Ge2Sb2Te5 (Cm), (010) surface, 9.0 Å film by r²SCAN => nearest-neighbor distance averaged over all atoms 2.787 angstrom, film thickness t from the outermost nuclear positions 6.362 angstrom, shortest interatomic distance d$_{min}$ 2.674 angstrom
Ni$_{3}$Sn$_{2}$Sb$_{2}$ (C2/m), (001)-oriented surface, 10.2 Å slab by GGA-PBEsol => nearest-neighbor distance averaged over all atoms 2.543 angstrom, film thickness t from the outermost nuclear positions 8.330 angstrom, shortest interatomic distance d$_{min}$ 2.449 angstrom
Ag (R-3m), (0001) surface, 14.2 Å film by GGA-PBEsol => nearest-neighbor distance averaged over all atoms 2.850 angstrom, film thickness t from the outermost nuclear positions 11.75 angstrom, shortest interatomic distance d$_{min}$ 2.850 angstrom
orthorhombic calcium fluoride, (010)-oriented surface, 7.3 Å slab by GGA-PBE => nearest-neighbor distance averaged over all atoms 2.268 angstrom, film thickness t from the outermost nuclear positions 6.214 angstrom, shortest interatomic distance d$_{min}$ 2.259 angstrom
alpha-cristobalite SiO2 (P41212), (001) surface, 5.3 Å film by GGA-PBE => nearest-neighbor distance averaged over all atoms 1.576 angstrom, film thickness t from the outermost nuclear positions 4.358 angstrom, shortest interatomic distance d$_{min}$ 1.525 angstrom
chalcopyrite copper indium diselenide (I$\bar{4}$2d), (110)-oriented surface, 8.2 Å slab by GGA-PBEsol => nearest-neighbor distance averaged over all atoms 2.400 angstrom, film thickness t from the outermost nuclear positions 6.661 angstrom, shortest interatomic distance d$_{min}$ 2.305 angstrom
InAlN$_{2}$ (Pmn2$_{1}$), (100)-oriented surface, 9.9 Å slab by GGA-PBEsol => nearest-neighbor distance averaged over all atoms 1.918 angstrom, film thickness t from the outermost nuclear positions 8.646 angstrom, shortest interatomic distance d$_{min}$ 1.789 angstrom
Cd$_{2}$SeTe (P3m1), (11$\bar{2}$0)-oriented surface, 9.1 Å slab by GGA-PBE => nearest-neighbor distance averaged over all atoms 2.676 angstrom, film thickness t from the outermost nuclear positions 7.528 angstrom, shortest interatomic distance d$_{min}$ 2.600 angstrom
B33 HfNi (Cmcm), (010) surface, 19.4 Å film by GGA-PBEsol => nearest-neighbor distance averaged over all atoms 2.602 angstrom, film thickness t from the outermost nuclear positions 17.16 angstrom, shortest interatomic distance d$_{min}$ 2.573 angstrom
Zr2N (P42/mnm), (100) surface, 5.4 Å film by GGA-PBEsol => nearest-neighbor distance averaged over all atoms 2.186 angstrom, film thickness t from the outermost nuclear positions 4.110 angstrom, shortest interatomic distance d$_{min}$ 2.125 angstrom
TaMoN$_{2}$ (P$\bar{3}$m1), (10$\bar{1}$0)-oriented surface, 10.0 Å slab by GGA-PBE => nearest-neighbor distance averaged over all atoms 2.146 angstrom, film thickness t from the outermost nuclear positions 8.800 angstrom, shortest interatomic distance d$_{min}$ 2.097 angstrom
zinc telluride (ZnTe) (P6$_{3}$mc), (10$\bar{1}$0)-oriented surface, 3.7 Å slab by GGA-PBEsol => nearest-neighbor distance averaged over all atoms 2.559 angstrom, film thickness t from the outermost nuclear positions 2.479 angstrom, shortest interatomic distance d$_{min}$ 2.557 angstrom